Calculated properties

CsRbCuF₄ (space group Cmcm) / r2SCAN+U / total magnetic moment per atom: 0.00 Bohr magnetons per atom
Yb₂FeSbO₇ (space group Imma) / r2SCAN+U / total magnetic moment per atom: 0.18 Bohr magnetons per atom